{"formula": "B2 ScAg", "sg": "Pm-3m, cubic", "case": "substitutional Ti impurity at the Sc site, sublattice concentration 1/16", "xc": "MACE-MPA-0 (machine-learned potential)", "energy of substitution [eV]": 1.0}
{"formula": "TaWN2(11-20)", "sg": "P-6m2, hexagonal", "case": "5.8 Å thick layer", "xc": "rev-vdW-DF2", "remark": "doubtful: it includes the strain energy of another functional's geometry", "surface energy σ [J/m²]": 2.6}